Simulation summary

Q: What does rev-vdW-DF2 give for NH3 on clean CoSi2(111) with a Si-Co-Si trilayer termination (0.91 intact molecules per nm²) (remark: not checked against measurements)?
A: The adsorption energy (negative if bound) is -0.97 eV.

Q: What does HSE06-D3//r2SCAN+rVV10 give for Mo(C6H6)2 adsorbed on Cl-terminated Si(100)-(2×1) with one Cl per dimer atom (0.85 intact molecules per nm²) (remark: not checked against measurements; the program warned about an electronic state; the gap nearly closes, so it's sensitive to the cell and method)?
A: The adsorption energy (negative if bound) is -0.80 eV.